DFT results

formula; symmetry; system; method; remark; result
GeSi11; P3m1; Co substituting for Si (site 3 of 11), 1 in 33; LDA; -; "lattice constant a 3.807 Å; lattice constant c 18.82 Å; mean distance from the doped site to its 4 nearest neighbours 2.190 Å; change in volume per atom -1.197 %"
L12 La3In; Pm-3m; (111) surface, 5.9 Å film; r2SCAN; -; density of states within about 0.2 eV of the Fermi level 1.256 states/eV per atom
hexagonal MoC; P63/mmc; (10-10) surface, 5.0 Å thin film; rVV10; -; density of states within about 0.2 eV of the Fermi level 0.771 states/eV per atom
cubic CdZnAl4O8; F-43m; -; LDA; -; volume 9.8 Å³/atom
cubic Tl2SnCl6; Fm-3m; (1 1 1) surface, 5.9 Å thin film; RPBE; -; electron affinity 4.43 eV
BaSrTi2O6; R3m; -; rigid-ion Morse (force field); doubtful; volume 12.5 Å³/atom
trigonal Ge2Sc2S5; P-3m1; nanosheet, 1-layer; rev-vdW-DF2; -; "mean distance to the nearest neighbour 2.596 Å; height between the outermost atoms 12.14 Å; lattice constant a 3.761 Å"
monoclinic HfCoNiSi2; C2/m; Al substituting for Si (next to 3 Co, 1 Ni and 1 Si), 1 in every 12 substituted; optB86b-vdW; -; density of states within about 0.4 eV of the Fermi level 0.629 states/eV per atom